Computed values

r2SCAN+SOC predicts that YScSn2 (Pm) has a density of states within about 0.4 eV of the Fermi energy of 0.549 states/eV per atom.
LDA predicts that Rh3Pt3Au2Zn4 (I4/mmm) (ε_[001] = -2.4%, uniaxial) has a density of states within about 0.4 eV of the Fermi energy of 0.721 states/eV per atom.
HSE06 gives Zr4Si3Ge5 (Cm) a density of states within about 0.4 eV of the Fermi energy of 0.255 states/eV per atom, a G_VRH of 92.64 GPa, an aggregate Young's modulus Y (VRH) of 223.1 GPa, a largest normal-mode wavenumber at the simulation cell's Brillouin-zone center of 371.2 cm^-1, a νH of 0.204 and a longitudinal wave velocity of the polycrystalline aggregate of 6.226 km/s.
HISS predicts that VRh3 (R-3m) has a density of states within about 0.4 eV of the Fermi energy of 0.390 states/eV per atom.
vdW-DF3-opt1 predicts that SrPdAgGe2 (F222) has a density of states within about 0.4 eV of the Fermi energy of 0.450 states/eV per atom.
r2SCAN gives NbPt4 (I4/m) a density of states within about 0.4 eV of the Fermi energy of 0.947 states/eV per atom and a largest normal-mode wavenumber at the simulation cell's Brillouin-zone center of 196.8 cm^-1.
r2SCAN predicts that TaPSe (Immm) has a density of states within about 0.4 eV of the Fermi energy of 0.360 states/eV per atom.
LDA predicts that ZrAg5 (P4/mmm) has a density of states within about 0.4 eV of the Fermi energy of 0.468 states/eV per atom.
rVV10 gives 1T-niobium disulphide a density of states within about 0.4 eV of the Fermi energy of 0.554 states/eV per atom.
HSE06 gives La3Y3Bi3Te2Se (Cm) (at 4 GPa) a density of states within about 0.4 eV of the Fermi energy of 0.368 states/eV per atom.
optPBE-vdW gives V4SiTe8 (F-43m) a density of states within about 0.4 eV of the Fermi energy of 0.584 states/eV per atom, a DOS spin polarization near EF of -26.61 % and a largest local magnetic moment (spin contribution) of 1.098 Bohr magnetons.
PBEsol+D3(BJ) gives InTe (Fm-3m) a density of states within about 0.4 eV of the Fermi energy of 0.383 states/eV per atom.